{"formula": "BaCoNiSb2", "sg": "I-4m2", "xc": "LAK", "total magnetic moment per atom [Bohr magnetons per atom]": 0.40}